Cr2 Rh1 (space group Fd-3m) / HISS / lowest optical phonon frequency at Γ (imaginary shown as negative) -356.2 cm-1
C2 Ge5 Hf1 Si6 (space group R3m) / r2SCAN+rVV10 / calculated energy band gap 0.00 eV
Cu6 In1 Rh3 Sn2 (space group C2/m), +1.5% shear strain between [010] and [100] / optB88-vdW / DOS near E_F (about ±0.4 eV) 0.375 states/eV per atom
Pb3Ge4 (space group R-3m) / GGA-PBEsol / DOS near E_F (about ±0.4 eV) 0.186 states/eV per atom / Hill-averaged shear modulus G_H 20.37 GPa / polycrystalline Young's modulus (Hill) 52.83 GPa / elastic constant C11 73.60 GPa / elastic constant C12 27.82 GPa / elastic constant C13 27.23 GPa